Calculated properties

formula & space group & theory & result \\
\hline
ScNiIn2 & I4/mmm & DFT-r2SCAN & Sc 3d orbital occupancy per atom 2.0; centre of gravity of the occupied Sc 3d states with respect to the Fermi energy -1.94 eV; Ni 3d orbital occupancy per atom 8.9; centre of gravity of the occupied Ni 3d states with respect to the Fermi energy -1.73 eV; In 5s orbital occupancy per atom 1.2; centre of gravity of the occupied In 5s states with respect to the Fermi energy -5.83 eV \\
cesium osmium rhodium phosphide (CsOsRhP$_2$) & I$\bar{4}$m2, no. 119 & DFT-r2SCAN & P 3p orbital occupancy per atom 3.6; centre of gravity of the occupied P 3p states with respect to the Fermi energy -4.10 eV \\
cesium ruthenium oxide (Cs$_2$RuO$_4$) & Pnma, no. 62 & DFT-r2SCAN & Cs 5p orbital occupancy per atom 5.9; DOS-weighted average of E − E$_{VBM}$ over occupied Cs 5p states -8.17 eV; Ru 4d orbital occupancy per atom 5.5; DOS-weighted average of E − E$_{VBM}$ over occupied Ru 4d states -5.65 eV; O 2p orbital occupancy per atom 4.8; DOS-weighted average of E − E$_{VBM}$ over occupied O 2p states -3.69 eV \\
Cs$_3$GeSe$_3$ & C2/m, no. 12 & r²SCAN+rVV10 & Cs 5p orbital occupancy per atom 6.0; DOS-weighted average of E − E$_{VBM}$ over occupied Cs 5p states -8.28 eV; Ge 4s orbital occupancy per atom 1.3; DOS-weighted average of E − E$_{VBM}$ over occupied Ge 4s states -8.66 eV; Ge 4p orbital occupancy per atom 2.3; Se 4p orbital occupancy per atom 5.0 \\